Calculated properties

[DFT (PBEsol)] TiMoCSi (Pmm2): ΘD (elastic) = 523.0 K